Simulation summary

Calculations on Cd4ZnS4Se (space group P1) (ε_[010] = -1.5%, uniaxial) with DFT-r2SCAN yield a theoretical bandgap energy of 1.5 eV.
With DFT-PBEsol, we obtain for PtPbO3 (space group Cmcm) (lattice fixed to that of BaPtO3) (remark: doubtful: the gap is so narrow that the bands may be crossed or inverted) a theoretical bandgap energy of 0.1 eV.
Calculations on B8 magnesium telluride with M06-SX yield a theoretical bandgap energy of 1.7 eV. Experimentally, MgTe (phase not stated) has a band gap of 3.49 eV.
With r2SCAN+rVV10, we obtain for SnGeSSe (space group Pm) a theoretical bandgap energy of 0.5 eV.
With DFT-r2SCAN, we obtain for V5MgO12 (space group C2) (ε_[100] = -1%, uniaxial) (remark: doubtful: the gap is so narrow that the bands may be crossed or inverted) a theoretical bandgap energy of 0.1 eV.
With HSE06+D3, we obtain for InAlSe3 (space group Cmc21) (+3% biaxial strain in the (010) plane, other dimensions held) a theoretical bandgap energy of 1.8 eV.
Calculations on Ba2MnB2O6 (space group R-3m) with OFR2 (remark: not the ground state) yield a theoretical bandgap energy of 2.4 eV.
With rVV10, we obtain for C4H8N10O8 (space group P-1) (at 2 GPa) a theoretical bandgap energy of 2.4 eV.